Q: What does r2SCAN give for PtAu₂Ga₆ (Immm)?
A: The Ga 4p electron count per atom (filled states) is 2.0 and the normalized first moment of the occupied Ga 4p projected density of states about EF is -3.97 eV.

Q: What does r2SCAN give for Y₆Pd₂O (P2₁/c)?
A: The Y 4d electron count per atom (filled states) is 1.9, the normalized first moment of the occupied Y 4d projected density of states about EF is -1.62 eV, the Pd 4d electron count per atom (filled states) is 9.2, the normalized first moment of the occupied Pd 4d projected density of states about EF is -3.68 eV, the O 2p electron count per atom (filled states) is 4.9 and the normalized first moment of the occupied O 2p projected density of states about EF is -5.76 eV.

Q: What does r2SCAN give for ordered Sn₀.₅Ge₀.₅F₃ (C2/c)?
A: The Ge 4p electron count per atom (filled states) is 0.7, the centre of gravity of the occupied Ge 4p states with respect to the top of the valence band is -5.46 eV, the F 2p electron count per atom (filled states) is 5.6 and the centre of gravity of the occupied F 2p states with respect to the top of the valence band is -3.52 eV.

Task: estimate the r2SCAN result for YNiZn4 (Pmma).
Answer: Y 4d electron count per atom (filled states) 2.7, normalized first moment of the occupied Y 4d projected density of states about EF -2.06 eV, Ni 3d electron count per atom (filled states) 9.0, normalized first moment of the occupied Ni 3d projected density of states about EF -1.94 eV, Zn 3d electron count per atom (filled states) 10 and normalized first moment of the occupied Zn 3d projected density of states about EF -7.33 eV

Task: estimate the r2SCAN result for LaSiO₃F (P-62c).
Answer: O 2p electron count per atom (filled states) 5.0, centre of gravity of the occupied O 2p states with respect to the top of the valence band -2.36 eV, F 2p electron count per atom (filled states) 5.5 and centre of gravity of the occupied F 2p states with respect to the top of the valence band -3.26 eV

Q: What does r²SCAN+rVV10 give for La6Sn2SbTe3 (C2/m)?
A: The Te 5s electron count per atom (filled states) is 1.6, the normalized first moment of the occupied Te 5s projected density of states about EF is -11.82 eV, the Te 5p electron count per atom (filled states) is 4.5 and the normalized first moment of the occupied Te 5p projected density of states about EF is -3.57 eV.

Task: estimate the r2SCAN result for HfCu (P4mm).
Answer: Hf 5d electron count per atom (filled states) 3.2, normalized first moment of the occupied Hf 5d projected density of states about EF -2.06 eV, Cu 3d electron count per atom (filled states) 9.7 and normalized first moment of the occupied Cu 3d projected density of states about EF -3.55 eV

Task: estimate the r2SCAN result for YAuIn₂ (Cmcm).
Answer: In 5p electron count per atom (filled states) 2.3 and normalized first moment of the occupied In 5p projected density of states about EF -3.36 eV

Q: What does r2SCAN give for SrPtAuAl₂ (P4/nmm)?
A: The Pt 5d electron count per atom (filled states) is 9.2, the normalized first moment of the occupied Pt 5d projected density of states about EF is -3.72 eV, the Au 5d electron count per atom (filled states) is 9.7, the normalized first moment of the occupied Au 5d projected density of states about EF is -5.30 eV, the Al 3p electron count per atom (filled states) is 2.3 and the normalized first moment of the occupied Al 3p projected density of states about EF is -3.15 eV.

Task: estimate the r2SCAN result for Ba₂PrNbO₆ (P2₁/c).
Answer: O 2p electron count per atom (filled states) 5.0 and centre of gravity of the occupied O 2p states with respect to the top of the valence band -1.47 eV

Task: estimate the r²SCAN+rVV10 result for C₁₀H₁₂CuN₈O (P-1).
Answer: Cu 3d electron count per atom (filled states) 9.3, centre of gravity of the occupied Cu 3d states with respect to the top of the valence band -2.16 eV, C 2p electron count per atom (filled states) 2.9, centre of gravity of the occupied C 2p states with respect to the top of the valence band -5.76 eV, O 2p electron count per atom (filled states) 5.1 and centre of gravity of the occupied O 2p states with respect to the top of the valence band -4.59 eV

Q: What does r2SCAN give for Sc₅Co₂Al₄ (Pbam)?
A: The Sc 3d electron count per atom (filled states) is 1.9, the normalized first moment of the occupied Sc 3d projected density of states about EF is -1.67 eV, the Co 3d electron count per atom (filled states) is 7.9, the normalized first moment of the occupied Co 3d projected density of states about EF is -1.64 eV, the Al 3p electron count per atom (filled states) is 2.5 and the normalized first moment of the occupied Al 3p projected density of states about EF is -2.36 eV.

Q: What does r²SCAN+rVV10 give for RaGa₂GeSe₆ (P1)?
A: The Se 4p electron count per atom (filled states) is 4.6 and the centre of gravity of the occupied Se 4p states with respect to the top of the valence band is -2.05 eV.

Q: What does r²SCAN+rVV10 give for Ta₃SeBr₄Cl₃ (P3m1)?
A: The Cl 3p electron count per atom (filled states) is 5.2 and the centre of gravity of the occupied Cl 3p states with respect to the top of the valence band is -5.12 eV.

Task: estimate the r2SCAN result for La₂YNi₂B₂N₃ (I4/mmm).
Answer: La 5d electron count per atom (filled states) 1.7, normalized first moment of the occupied La 5d projected density of states about EF -3.40 eV, La 4f electron count per atom (filled states) 0.2, normalized first moment of the occupied La 4f projected density of states about EF -2.78 eV, Y 4d electron count per atom (filled states) 1.4 and normalized first moment of the occupied Y 4d projected density of states about EF -3.00 eV

Q: What does r2SCAN give for Ni₂RhSe₂ (P-1)?
A: The Ni 3d electron count per atom (filled states) is 8.9, the normalized first moment of the occupied Ni 3d projected density of states about EF is -1.75 eV, the Rh 4d electron count per atom (filled states) is 8.2, the normalized first moment of the occupied Rh 4d projected density of states about EF is -3.14 eV, the Se 4p electron count per atom (filled states) is 4.4 and the normalized first moment of the occupied Se 4p projected density of states about EF is -5.29 eV.

Q: What does r²SCAN+rVV10 give for Cs₄V₂Se₇ (C2/m)?
A: The Cs 5p electron count per atom (filled states) is 6.0, the centre of gravity of the occupied Cs 5p states with respect to the top of the valence band is -8.28 eV, the V 3d electron count per atom (filled states) is 3.8, the centre of gravity of the occupied V 3d states with respect to the top of the valence band is -2.40 eV, the Se 4p electron count per atom (filled states) is 4.7 and the centre of gravity of the occupied Se 4p states with respect to the top of the valence band is -1.94 eV.

Q: What does r2SCAN give for Sc3Ni2Ga9 (Immm)?
A: The Sc 3d electron count per atom (filled states) is 1.9, the normalized first moment of the occupied Sc 3d projected density of states about EF is -2.03 eV, the Ni 3d electron count per atom (filled states) is 8.9, the normalized first moment of the occupied Ni 3d projected density of states about EF is -2.14 eV, the Ga 4s electron count per atom (filled states) is 1.0 and the normalized first moment of the occupied Ga 4s projected density of states about EF is -7.35 eV.

Q: What does r2SCAN give for Y₃Pt₄In₇ (C2/m)?
A: The In 5p electron count per atom (filled states) is 2.2 and the normalized first moment of the occupied In 5p projected density of states about EF is -3.36 eV.

Q: What does r2SCAN give for Ni12ZnSb3 (P4/mmm)?
A: The Sb 5p electron count per atom (filled states) is 3.5 and the normalized first moment of the occupied Sb 5p projected density of states about EF is -5.55 eV.

Task: estimate the r2SCAN result for YAgSnS₃ (C2/m).
Answer: S 3p electron count per atom (filled states) 4.8 and centre of gravity of the occupied S 3p states with respect to the top of the valence band -2.94 eV

Task: estimate the r²SCAN+rVV10 result for BaSrHgAs₂ (Cmc2₁).
Answer: Ba 5p electron count per atom (filled states) 6.0, centre of gravity of the occupied Ba 5p states with respect to the top of the valence band -13.48 eV, Hg 5d electron count per atom (filled states) 9.9, centre of gravity of the occupied Hg 5d states with respect to the top of the valence band -7.22 eV, As 4s electron count per atom (filled states) 1.8 and centre of gravity of the occupied As 4s states with respect to the top of the valence band -10.06 eV

Task: estimate the r2SCAN result for YAg6Si2 (P4/mmm).
Answer: Y 4d electron count per atom (filled states) 2.2, normalized first moment of the occupied Y 4d projected density of states about EF -2.67 eV, Ag 4d electron count per atom (filled states) 9.8, normalized first moment of the occupied Ag 4d projected density of states about EF -5.08 eV, Si 3p electron count per atom (filled states) 3.2 and normalized first moment of the occupied Si 3p projected density of states about EF -3.69 eV

Q: What does r2SCAN give for ErS2 (P4/nmm)?
A: The Er 5d electron count per atom (filled states) is 1.9, the S 3p electron count per atom (filled states) is 4.5 and the normalized first moment of the occupied S 3p projected density of states about EF is -3.60 eV.